crystal  space group  case  functional  remark  result
WTiSi3C5  P3m1  -  SevenNet-l3i5 (machine-learned potential)  -  polycrystalline shear modulus in the Voigt-Reuss-Hill approximation 64.08 GPa; VRH Young's modulus 173.3 GPa; elastic constant C11 311.6 GPa; elastic constant C12 138.2 GPa; elastic constant C13 121.6 GPa; elastic constant C33 381.1 GPa
LaTiAlGe2  I-4m2  -  PBEsol  -  elastic constant C44 45.02 GPa; polarization-averaged intraband plasma energy 2.059 eV; intraband plasma frequency ω_p (E ∥ ab) 1.950 eV; Drude plasma energy ħω_p along the c axis 2.262 eV; directionally averaged resistivity–mean free path product 33.61 10⁻¹⁶ Ω m²; ρλ figure of merit for basal-plane transport 36.10 10⁻¹⁶ Ω m²
Pd2CuAl  I4/mmm  -  r2SCAN  without LO-TO splitting  highest-frequency Γ mode without LO–TO splitting 275 1/cm
VMoNbS6  Cm  -2% biaxial strain in the (001) plane  r2SCAN+D3(BJ)  -  longest center-to-vertex distance in the Nb coordination polyhedron 2.435 Å; strain perpendicular to the (001) plane 0.747 %
Li2YAlSeS3  Pm  -  PBEsol  -  E_form -1.49 eV per atom
ScMgAl  Imma  -  SevenNet-0 (machine-learned potential)  -  cell volume per atom 20.5 A^3/atom
ScAuSe2  P-3m1  -  WC  -  calculated band-gap energy 0.16 eV
CdHgZn2S4  Cm  at 2 GPa  DD-r2SCANH  -  calculated band-gap energy 2.46 eV
ScNi2Al  P63/mmc  -  PBEsol  without LO-TO splitting  highest-frequency Γ mode without LO–TO splitting 355 1/cm
YAgSn2S4  P2/m  +2% uniaxial strain along [001]  LDA  -  energy difference ΔE with respect to the unstrained lattice 1.981 meV/atom; longitudinal stress in uniaxial tension (+) or compression (−) 1.493 GPa
Cs3PS3  R3m  -  BLYP  doubtful: it relaxed to a cell whose proportions differ from the given one's by over 8%  directional harmonic mean hole mass ⟨1/m_h*⟩⁻¹ 2.968 m_e; elastic constant C11 12.49 GPa; elastic constant C12 3.71 GPa; elastic constant C13 10.59 GPa; elastic constant C33 34.88 GPa
CdHg2Zn2Se5  I-4m2  +1% biaxial strain in the (001) plane  HSE06  -  calculated minimum direct energy gap 0.963 eV
HfPdCuIn  F-43m  -  r2SCAN+rVV10  -  E_form -0.50 eV per atom
IrPtAl2  Cmme  -  PET-OMAD-S (machine-learned potential)  -  K_0 199 GPa
Pb3MgSe2Te2  R3m  -1% biaxial strain in the (10-10) plane  HSE06  -  calculated minimum direct energy gap 1.044 eV; energy difference ΔE with respect to the unstrained lattice 1.408 meV/atom; mean biaxial stress (tension positive) -0.771 GPa
CdSnSeTe  R-3m  -  PET-OMat-S (machine-learned potential)  -  elastic constant C44 21.78 GPa; Poisson's ratio (Voigt–Reuss–Hill average) 0.321; v_L (polycrystal) 3.332 km s⁻¹; polycrystalline shear wave velocity 1.712 km s⁻¹; Debye temperature Θ_D from the average sound velocity 187.3 K
CdSiN2  I-42d  +2.4% biaxial strain in the (001) plane  PET-MAD-S 1.6+D3(BJ) (machine-learned potential)  -  energy difference ΔE with respect to the unstrained lattice 9.033 meV/atom; mean biaxial stress (tension positive) 5.009 GPa
In3Al2N3As2  R3m  at 1.5 GPa  r2SCAN  without LO-TO splitting  highest-frequency Γ mode without LO–TO splitting 674 1/cm
TaTiSn2C4  P3m1  -  HSE06  -  N(E) within ~0.2 eV of E_F 0.160 states/eV per atom
Ga4NSb2As  I-42m  -  PET-OMat-S (machine-learned potential)  -  max. Γ phonon freq. (computed cell) 469.6 1/cm
MgHgS2  R-3m  -  PBEsol  -  average electron effective mass 0.27 m_e
Mg2AlSi  Amm2  -  PBEsol  -  K_0 57 GPa
InGaAl2Sb4  I-4  -  PBEsol  -  cell volume per atom 30.3 A^3/atom
LaY2Al9  R-3m  -  PBEsol  -  K_0 80 GPa